First-principles data

compound; space group; system; functional; result
Mn3GaN; Pm-3m; (111) surface, ending in Mn3Ga over N and, on the other side, ending in N over Mn3Ga; DFT-r2SCAN; "mean surface energy 1.49 J/m²; mean tensile surface stress averaged over directions 1.3 N/m"
(001)-oriented tetragonal MgInGaTe₄ surface; I4̄, tetragonal; half a layer of In termination above 2 Te; r2SCAN+rVV10; "mean surface energy 0.60 J/m²; filled surface states above valence top 0.18 eV; empty surface states below conduction bottom 0.55 eV; mean tensile surface stress averaged over directions 0.7 N/m"
(001)-oriented orthorhombic BaMg₂O₃ surface; Immm, orthorhombic; Mg termination above O and, on the other side, BaO termination above Mg; DFT-r2SCAN; "mean surface energy 0.93 J/m²; filled surface states above valence top 0.23 eV; mean tensile surface stress averaged over directions 1.9 N/m"
(0001)-oriented hexagonal NdZnSn surface; P6₃/mmc, hexagonal; Nd termination above Zn and, on the other side, Zn termination above Sn; DFT-r2SCAN; "mean surface energy 1.32 J/m²; mean tensile surface stress averaged over directions -0.1 N/m"
(001)-oriented tetragonal Ni₂Pd₅ surface; I4/mmm, tetragonal; Pd termination above Pd, Pd and Ni and, on the other side, Pd termination above Pd and Ni; DFT-r2SCAN; "mean surface energy 1.73 J/m²; mean tensile surface stress averaged over directions 2.3 N/m"
(001)-oriented tetragonal MgBeSn₂As₄ surface; I4̄, tetragonal; half a layer of As termination above BeSn and, on the other side, half a layer of As termination above MgSn; r2SCAN+rVV10; "mean surface energy 0.93 J/m²; filled surface states above valence top 0.11 eV; empty surface states below conduction bottom 0.27 eV; mean tensile surface stress averaged over directions 0.9 N/m"
(100)-oriented spinel MgRh₂O₄ surface; -; half a layer of Mg termination above 2 O; DFT-r2SCAN; "mean surface energy 1.65 J/m²; filled surface states above valence top 0.38 eV; empty surface states below conduction bottom 0.65 eV; mean tensile surface stress averaged over directions 1.3 N/m"
(103)-oriented tetragonal HZO surface; I4₁md, tetragonal; 2 O termination above HfZr (out of Hf₃Zr), 2 O, 2 O and 2 O and, on the other side, 2 O termination above 2 Hf (out of Hf₃Zr), 2 O, 2 O and 2 O; DFT-r2SCAN; "mean surface energy 1.32 J/m²; filled surface states above valence top 1.11 eV; mean tensile surface stress averaged over directions 4.5 N/m"
Na14LiBa14N6; Fm-3m; (111) surface, ending in 3 Na over Ba and, on the other side, ending in 3 Na over 3 Na and Ba; DFT-r2SCAN; "mean surface energy 0.20 J/m²; mean tensile surface stress averaged over directions 0.1 N/m"
(101̄0)-oriented trigonal V₆C₅ surface; P3₁12, trigonal; V₂C₃ (out of V₄C₄) termination above 2 V and, on the other side, V₂C (out of V₄C₄) termination above V₂C₅; DFT-r2SCAN; "mean surface energy 3.28 J/m²; mean tensile surface stress averaged over directions 1.4 N/m"
(001)-oriented tetragonal CdZnSi₂As₄ surface; I4̄, tetragonal; half a layer of CdSi termination above 2 As; DFT-r2SCAN; "mean surface energy 0.93 J/m²; empty surface states below conduction bottom 0.54 eV; mean tensile surface stress averaged over directions 1.5 N/m"
(001)-oriented beta1-NiZn surface; -; Ni termination above Zn and, on the other side, Zn termination above Ni; DFT-r2SCAN; "mean surface energy 2.17 J/m²; mean tensile surface stress averaged over directions 2.0 N/m"
TaW8Mo3; C2/m; (100) surface, ending in half a plane of TaMo over WMo; DFT-r2SCAN; "mean surface energy 3.78 J/m²; mean tensile surface stress averaged over directions 3.6 N/m"
NiCu3; Cmmm; (001) surface, ending in NiCu over 2 Cu and, on the other side, ending in 2 Cu over NiCu; DFT-r2SCAN; "mean surface energy 2.05 J/m²; mean tensile surface stress averaged over directions 1.4 N/m"
(112̄0)-oriented hexagonal YPdIn surface; P6̄2m, hexagonal; Y termination above 3 Pd and, on the other side, 2 Y termination above In; DFT-r2SCAN; "mean surface energy 1.35 J/m²; mean tensile surface stress averaged over directions 0.5 N/m"
(112̄1)-oriented hexagonal DyRh₃B₂ surface; P6/mmm, hexagonal; Rh termination above DyRh₂B₂ and, on the other side, DyRh₂B₂ termination above Rh; DFT-r2SCAN; "mean surface energy 1.94 J/m²; mean tensile surface stress averaged over directions 2.4 N/m"
Cu2ZrIn; Fm-3m; (111) surface, ending in Zr over Cu and, on the other side, ending in Cu over In; DFT-r2SCAN; "mean surface energy 1.73 J/m²; mean tensile surface stress averaged over directions 1.7 N/m"
(001)-oriented tetragonal Sc₃Hf₂Si₄ surface; P4₁2₁2, tetragonal; Sc termination above Sc and Si and, on the other side, Sc termination above Si; DFT-r2SCAN; "mean surface energy 1.67 J/m²; mean tensile surface stress averaged over directions 1.6 N/m"
(100)-oriented triclinic La₆RhGe₂S₁₄ surface; P1, triclinic; 2.5 S (out of 4 S) termination above Ge and, on the other side, 1.5 S (out of 4 S) termination above La₃S₃; DFT-r2SCAN; "mean surface energy 0.54 J/m²; mean tensile surface stress averaged over directions 1.6 N/m"
(011̄20)-oriented rhombohedral CdAl₄P₄Se surface; R3m, rhombohedral; CdAl₄P₄Se termination above CdAl₄P₄Se; DFT-r2SCAN; "mean surface energy 0.86 J/m²; mean tensile surface stress averaged over directions 0.4 N/m"
(001)-oriented orthorhombic Y₃Cu₄Sn₄ surface; Immm, orthorhombic; Y termination above 2 Cu and, on the other side, YSn₂ termination above Y; DFT-r2SCAN; "mean surface energy 1.29 J/m²; mean tensile surface stress averaged over directions 1.1 N/m"
(110)-oriented monoclinic BaSrAs₆ surface; Cm, monoclinic; As termination above 2 As, As and Sr and, on the other side, Ba termination above As; r2SCAN+rVV10; "mean surface energy 0.75 J/m²; mean tensile surface stress averaged over directions 0.8 N/m"
(101̄0)-oriented hexagonal Sc₃O surface; P6₃/mcm, hexagonal; ScO termination above Sc and, on the other side, Sc termination above Sc; DFT-r2SCAN; "mean surface energy 1.38 J/m²; mean tensile surface stress averaged over directions 1.4 N/m"
(0001)-oriented trigonal Ti₃CrC₂As₂ surface; P3m1, trigonal; half a layer of As termination above Ti and, on the other side, half a layer of As termination above Cr; DFT-r2SCAN; "mean surface energy 1.71 J/m²; mean tensile surface stress averaged over directions 3.6 N/m"